Computed values

amorphous HfO2 with 6.7 OH per nm², reaction O-Hf(NEtMe)3* + H2O → O-Hf(NEtMe)2(OH)* + HNEtMe (co-reactant's ligand exchange; following O-H* + Hf(NEtMe)4 → O-Hf(NEtMe)3* + HNEtMe; the grafted Hf is bonded to two O and one OH of the surface), 1.19 nm² cell
functional: r2SCAN+rVV10
remark: one patch of a glass that a learned potential made; the reference surface relaxed to a lower form
bond distance of the new Hf-O bond in the product state: 2.05 Å